Simulation summary

PBE predicts that Li4RbCsCl6 in C2/m has a mean first-shell distance at the Cl site of 2.538 Å.